compound	system	theory	remark	effective screening length [Å]
a shorted capacitor of polar (Pca21) Hf0.5Zr0.5O2 (001) between Mo(110) electrodes	8 cation planes thick, ordered alloy, bcc Mo strained to fit the film, abrupt single-domain model, polarization counted from cubic fluorite, with Ti in place of the metal of the electrode's first plane at its top interface, at the top electrode	r²SCAN+rVV10	this method missed its lab check; a band edge is near the Fermi level in r2SCAN+rVV10, so carriers may spill into the film; includes any change in the interface's bonding	0.066